DFT results

Compound; Space group; Case; Theory; Remark; Result
Ba3OS2; P-3m1; neutral Ba vacancy (next to 6 S), 24-atom cell; GGA-PBEsol; -; "net spin moment of the cell 1.99 μB; largest spin moment on one atom 0.219 μB"
delafossite CuInO₂; -; bismuth-for-copper substitution (Bi_Cu), site fraction 1/7; PBEsol+SOC; -; "net spin moment of the cell 0.008 μB; largest spin moment on one atom 0.001 μB"
Ca₃Y₃AgS₈; No. 166; neutral calcium monovacancy (V_Ca), 30 atoms per supercell; r²SCAN; -; "net spin moment of the cell 2 μB; largest spin moment on one atom 0.247 μB"
UPS; No. 129; antimony-for-sulfur substitution (Sb_S), 12.5% Sb substitution; HSE06; -; "net spin moment of the cell 16.61 μB; largest spin moment on one atom 1.902 μB"
CN; Pnnm; Co substituting for C, 1 in 16; LDA; -; "net spin moment of the cell 1 μB; largest spin moment on one atom 0.600 μB"
rhombohedral double perovskite Ba₂BiSbO₆; -; zinc-for-bismuth substitution (Zn_Bi), site fraction 1/4; r²SCAN+D3(BJ)-ATM; doubtful; "net spin moment of the cell 0.407 μB; largest spin moment on one atom 0.025 μB"
CaTiF6; R-3; Ta substituting for Ti, 1 in 4; DD-PBE0; doubtful; net spin moment of the cell 1 μB
Cd₃PI₃; No. 6; gallium-for-cadmium substitution (Ga_Cd) (site 2 of 3), site fraction 1/12; GGA-PBEsol; -; "net spin moment of the cell 0.926 μB; largest spin moment on one atom 0.211 μB"